{"formula": "Tl12PoS5", "sg": "C2/m", "xc": "r2SCAN+rVV10", "ΔEf [eV atom⁻¹]": -0.4}
{"formula": "Pd4AgAu4", "sg": "I4/mmm", "xc": "r2SCAN meta-GGA", "ΔEf [eV atom⁻¹]": -0.1}